First-principles data

According to rev-vdW-DF2, an ordered monolayer of the aminosilane C10H17NSi (O-H* + R-SiMe2(NMe2) → O-SiMe2R* + HNMe2, R = phenyl) on α-Al2O3(0001) hydroxylated to 15.3 bridge-bonded OH per nm² (2.04 molecules/nm², 2 per cell) (remark: this kind of calculation missed its lab check; such tilts were far too large) has an average angle between the molecular tails and the surface normal of 51.5 °.